- monoclinic hafnium(IV) oxide (P2₁/c), Si_{Hf}–v_{O} center: HSE binding energy (positive if they attract) (Fermi level at the host's own trapped hole's level) 0.61 eV, binding energy (positive if they attract) (Fermi level at mid-gap) 1.20 eV, binding energy (positive if they attract) (between neutral defects) 0.84 eV